Calculated properties

Si: the Si(001) surface with 1 As, 1 P, 1 Si and 2 H added, structure 96e2a7 / r2SCAN / ΔE vs. initial structure: -3.63 eV
HfO2: polar orthorhombic HfO2 with 3 Si and 1 H added, and 3 Hf removed, in charge state −1, structure 4dce68 / r2SCAN / ΔE vs. initial structure: -2.60 eV